Calculated properties

Formula	System	Functional	Remark	Calculated minimum direct energy gap [eV]
WSTe	sheet, two layers, turned 180°, S over W	DFT (PBE)	doubtful: the gap is so narrow that the bands may be crossed or inverted	0.535
Al2SeS	freestanding sheet, bilayer, 0° twist, Se at the hollow site	BLYP+D3	-	2.722
MoSeTe	freestanding sheet, two monolayers in the same orientation, tellurium above selenium	HSE06@PBE	-	1.415
BiAsSe2Te	freestanding sheet, two monolayers stacked with a 180° twist, tellurium above bismuth	HSEsol	-	0.798
BN	freestanding sheet, two monolayers in the same orientation, nitrogen above boron	r2SCAN+rVV10	-	5.236
gallium sulfide (GaS)	freestanding sheet, bilayer, 0° twist, S atop S	vdW-DF-cx	-	2.299
Sb2SSeTe	freestanding sheet, two monolayers stacked with a 180° twist, tellurium above antimony	r2SCAN+D3(BJ)	-	0.561
indium gallium selenide (InGaSe2)	freestanding sheet, bilayer, 180° twist, Se above a hollow site	PBE+D3(BJ)	-	1.058